Computed values

| compound | space group | method | remark | energy of formation [eV per atom] | measured |
|---|---|---|---|---|---|
| rhombohedral K₂InAsI₆ | R3 | PET-OMAD-S (machine-learned potential) | - | -0.88 | - |
| cubic Ir₂TiGa | Fm-3m | TM | - | -0.70 | - |
| tetragonal MnCoIn | I4mm | HSE06 hybrid DFT | - | -0.15 | - |
| triclinic C₁₈H₁₂As₄ | P-1 | HSE06+D3(BJ) | doubtful: it includes the strain energy of another functional's geometry | 0.28 | - |
| orthorhombic Cu₂CdSiS₂Se₂ | Fmm2 | DFT-LDA | doubtful: it includes the strain energy of another functional's geometry | -0.48 | - |
| PtTe2 | Pa-3 | DFT-LDA | doubtful: it includes the strain energy of another functional's geometry | -0.29 | PtTe2 (P-3m1): formation enthalpy -14 kcal/mol, or -0.202 eV/atom (298 K) |
| tetragonal YAg₂Ga₂ | I4/mmm | GGA-PBEsol | - | -0.31 | - |
| orthorhombic Ti₃CrN₂ | Imma | r2SCAN meta-GGA | doubtful | -1.20 | - |
| cubic Mo₄GaTe₄Se₄ | F-43m | DFT-LDA | doubtful: it includes the strain energy of another functional's geometry | -0.49 | - |
| orthorhombic AgGaTeS | I2₁2₁2₁ | r2SCAN meta-GGA | - | -0.45 | - |
| monoclinic Ca₂MgMoO₆ | C2/m | GGA-PBEsol | - | -2.70 | - |
| Nb6ON5 | I4/mmm | GGA-PBEsol | - | -1.02 | - |